- cation-first junction between InP and underlying GaIn₃As₄ held at −1.2% strain: DFT-PBEsol size of the barrier's strain 0.519 %
- cation-first junction between Al₂In₂PAs₃ and underlying AlGaAsSb held at +1.2% strain: DFT-PBEsol size of the barrier's strain 2.45 %
- cation-first junction between GaInAsSb and underlying In₄As₃Sb held at −1% strain: DFT-PBEsol size of the barrier's strain 0.633 %
- cation-initiated InP on germanium strained by +1%: DFT-PBEsol size of the barrier's strain 2.49 %
- cation-first junction between GaIn₃As₄ and underlying Ga₃InAs₂Sb₂ held at +0.8% strain: DFT-PBEsol size of the barrier's strain 0.969 %
- AlGaP2 on GaP at +1.4% strain, anion first: DFT-PBEsol size of the barrier's strain 1.10 %
- cation-first AlGaAsSb/Ga₃InAs₄ at +1% strain with Te–Zn pairs: DFT-PBEsol size of the barrier's strain 1.30 %
- cation-first junction between GaAs and underlying Ga₃InAs₄ held at +0.3% strain: DFT-PBEsol size of the barrier's strain 2.19 %
- cation-first junction between MgZnSeTe and underlying Ga₃InP₃Sb held at +2.25% strain: DFT-PBEsol size of the barrier's strain 2.92 %
- cation-first junction between MgCdSe₂ and underlying In₄PAs₃ held at +0.5% strain: DFT-PBEsol size of the barrier's strain 0.922 %
- cation-first junction between CdS and underlying Ga₃InAs₄ held at +1% strain: DFT-PBEsol size of the barrier's strain 0.00717 %
- MgZnSeTe on Ga3InPAs3 at +0% strain, cation first: DFT-PBEsol size of the barrier's strain 5.10 %
- SiGe on silicon strained by +1.5% in the presence of gallium–antimony pairs: DFT-PBEsol size of the barrier's strain 0.702 %
- In2PAs on GaInAs2 at +0% strain, cation first: DFT-PBEsol size of the barrier's strain 1.82 %
- anion-first AlP-on-Si₃Ge heterojunction at a strain of +1%: DFT-PBEsol size of the barrier's strain 1.45 %
- cation-first junction between In₄PAs₃ and underlying AlGaSb₂ held at −1% strain: DFT-PBEsol size of the barrier's strain 0.645 %
- cation-first junction between GaInP₂ and underlying GaInAs₂ held at −0.8% strain: DFT-PBEsol size of the barrier's strain 2.98 %
- cation-first junction between Ga₄PSb₃ and underlying Ga₃InAs₄ held at +2.5% strain: DFT-PBEsol size of the barrier's strain 0.548 %
- cation-first junction between AlInP₂ and underlying GaAs held at +0% strain: DFT-PBEsol size of the barrier's strain 0.247 %
- cation-first junction between Ga₃InP₃As and underlying GaAs held at −0.4% strain: DFT-PBEsol size of the barrier's strain 0.619 %
- Ga3InPAs3 on AlGa3As2Sb2 at −1% strain, anion first: DFT-PBEsol size of the barrier's strain 2.15 %
- anion-first Ga₄AsSb₃-on-GaIn₃As₄ heterojunction at a strain of +0.6%: DFT-PBEsol size of the barrier's strain 0.286 %
- In4PAs3 on AlGa3Sb4 at +0.5% strain, cation first: DFT-PBEsol size of the barrier's strain 1.98 %
- cation-first junction between AlP and underlying SiGe held at +2.2% strain: DFT-PBEsol size of the barrier's strain 3.78 %